C4H5O3F3 (space group No. 5) by r²SCAN+rVV10 -> hole effective mass along the b axis 5.0 m_e, hole effective mass along a* 19 m_e, hole effective mass along the c axis 45 m_e
AgFe2I6Cl2 (space group No. 147) by r²SCAN+U+rVV10 -> Fe–Cl nearest-neighbor distance 2.15 Å, Fe–I nearest-neighbor distance 2.58 Å, Ag–I nearest-neighbor distance 2.93 Å
Sr2CaO3 (space group No. 70) by r2SCAN -> VB1–VB2 splitting 0.00 eV
MoCoNi (space group No. 44) by r2SCAN -> average QTAIM atomic volume of Mo 13.5 Å3, average QTAIM atomic volume of Co 11.4 Å3, average QTAIM atomic volume of Ni 11.5 Å3